SrPd4Sn6 (I-42m) | r²SCAN | energy of formation -0.46 eV/atom
orthorhombic BiPd₂Te (Pbcm, #57) | r²SCAN | energy of formation -0.34 eV/atom
monoclinic Na₈SSb₂ (C2/m, #12) | r²SCAN+rVV10 | energy of formation -0.71 eV/atom
SbNH3F6 (C2/c) | r²SCAN+rVV10 | energy of formation -1.84 eV/atom
trigonal CdEu₂Ge₂Zn (P3m1, #156) | r²SCAN | energy of formation -0.59 eV/atom
Mg3Ga4Ge2 (P-62m) | r²SCAN | energy of formation -0.08 eV/atom
orthorhombic As₂BaPd₄ (Cmmm, #65) | r²SCAN | energy of formation -0.67 eV/atom
trigonal Ga₂MgSrZn₂ (P3̄m1, #164) | r²SCAN | energy of formation -0.34 eV/atom